Calculated properties

r2SCAN gives CaFeO3 in Pnma a G of 87 GPa and a Young's modulus (Y) of 221 GPa.
PBEsol gives hexagonal Zr3Hf in #194 a G of 39 GPa and a Young's modulus (Y) of 105 GPa.
r2SCAN predicts that hexagonal PdMnAs in #189 has a G of 19 GPa and a Young's modulus (Y) of 54 GPa.
r2SCAN+U gives Li2NiO3 in C2/m a G of 92 GPa and a Young's modulus (Y) of 224 GPa.
r2SCAN+rVV10 predicts that Mg2ZnP2 in P3m1 has a G of 37 GPa and a Young's modulus (Y) of 94 GPa.
r2SCAN predicts that tetragonal Cu4ErGe2 in #136 has a G of 46 GPa and a Young's modulus (Y) of 122 GPa.
r2SCAN gives rhombohedral SnMn2MgO6 in #146 a G of 78 GPa and a Young's modulus (Y) of 203 GPa.
r2SCAN gives ThAl3 in P63/mmc a G of 46 GPa and a Young's modulus (Y) of 118 GPa.
PBEsol gives monoclinic La5B2O2N4 in #12 a G of 75 GPa and a Young's modulus (Y) of 190 GPa.
r2SCAN gives Sm2Ti2O7 in Fd-3m a G of 107 GPa and a Young's modulus (Y) of 274 GPa.
r2SCAN predicts that rhombohedral Y8C3N in #166 has a G of 33 GPa and a Young's modulus (Y) of 84 GPa.
r2SCAN gives orthorhombic V4BC2 in #63 a G of 164 GPa and a Young's modulus (Y) of 410 GPa.
r2SCAN predicts that scheelite-type YAsO4 in #88 has a G of 77 GPa and a Young's modulus (Y) of 198 GPa.
r2SCAN gives monoclinic Zn3Li2F8 in #12 a G of 22 GPa and a Young's modulus (Y) of 58 GPa.
r2SCAN gives orthorhombic MnBaS2 in #62 a G of 23 GPa and a Young's modulus (Y) of 59 GPa.
r2SCAN gives trigonal Mg6Se5S in #157 a G of 18 GPa and a Young's modulus (Y) of 48 GPa.
r2SCAN+rVV10 predicts that orthorhombic Ba2Ge2Te5 in #33 has a G of 18 GPa and a Young's modulus (Y) of 44 GPa.
r2SCAN gives monoclinic AlNb8C4 in #12 a G of 86 GPa and a Young's modulus (Y) of 227 GPa.
r2SCAN gives tetragonal AlNi7 in #139 a G of 100 GPa and a Young's modulus (Y) of 257 GPa.
r2SCAN gives monoclinic CdHg2Te3 in #9 a G of 14 GPa and a Young's modulus (Y) of 37 GPa.
r2SCAN+D4 predicts that 1T-ZrTe2 has a G of 18 GPa and a Young's modulus (Y) of 44 GPa.
r2SCAN+U gives monoclinic Mn4PbO8 in #12 a G of 44 GPa and a Young's modulus (Y) of 113 GPa.
r2SCAN+U gives monoclinic Co3NiAgO8 in #12 a G of 40 GPa and a Young's modulus (Y) of 104 GPa.
r2SCAN predicts that rhombohedral WCdMg2O6 in #146 has a G of 60 GPa and a Young's modulus (Y) of 158 GPa.
r2SCAN predicts that monoclinic Ti2AlO5 in #12 has a G of 85 GPa and a Young's modulus (Y) of 224 GPa.
r2SCAN+U predicts that rhombohedral WNi3O6 in #148 has a G of 66 GPa and a Young's modulus (Y) of 175 GPa.
r2SCAN+U predicts that monoclinic Mo3La2O12 in #15 has a G of 29 GPa and a Young's modulus (Y) of 74 GPa.
PBEsol predicts that YPt4 in Imma has a G of 60 GPa and a Young's modulus (Y) of 164 GPa.
r2SCAN+rVV10 predicts that monoclinic Pr3SbTe2 in #12 has a G of 30 GPa and a Young's modulus (Y) of 78 GPa.
r2SCAN predicts that hexagonal CuMgLa in #189 has a G of 16 GPa and a Young's modulus (Y) of 43 GPa.
r2SCAN+rVV10 gives La4BiTe7 in P-42m a G of 31 GPa and a Young's modulus (Y) of 78 GPa.
r2SCAN+rVV10 gives tetragonal ZnCdMg2Se4 in #121 a G of 19 GPa and a Young's modulus (Y) of 50 GPa.